transition-state theory on optB88-vdW//r²SCAN+rVV10 (no better than guessing on published processes) predicts that the initial uptake of MoOCl4 after the inhibitor 3-hexyne (100 Pa; a full layer wherever it stays) on clean W(110) compared with amorphous SiO2 with an OH density of 4.1 nm⁻² (at 10 Pa precursor) (remark: r2SCAN+rVV10 missed its lab check on sticking probabilities; first steps on ideal surfaces, not a film's selectivity; one patch of a glass that a learned potential made; the limits are for a further step that takes 1 s or no time; the slab has a lower form; this approach missed its lab check on selectivity; uptake on W(110) is rough) has a lower limit of the common logarithm of the W(110)-to-SiO2 uptake-rate ratio at 250 °C of -4.6, a lower limit of the common logarithm of the W(110)-to-SiO2 uptake-rate ratio at 400 °C of -6.6, a lower limit of the common logarithm of the W(110)-to-SiO2 uptake-rate ratio at 550 °C of -7.8, an upper bound for the uptake rate on W(110) relative to that on SiO2, as log10, at 250 °C of 1.1, an upper bound for the uptake rate on W(110) relative to that on SiO2, as log10, at 400 °C of -1.6 and an upper bound for the uptake rate on W(110) relative to that on SiO2, as log10, at 550 °C of -1.3.